Simulation summary

Crystal, Symmetry, Case, Theory, "net atomic charge of Li from Bader analysis, lowest-energy state [e]", Local magnetic moment on Li in the most stable configuration [Bohr magnetons], ΔV_rel (ground state) [Å³], Shortest Li-Ti distance in the lowest-energy state [Å], Shortest Li-Si distance in the lowest-energy state [Å]
TiSi, Pnma, "Li migration by the interstitial mechanism, axes b < c < a", DFT-r2SCAN, 0.76, 0, 9.7, 2.24, 2.32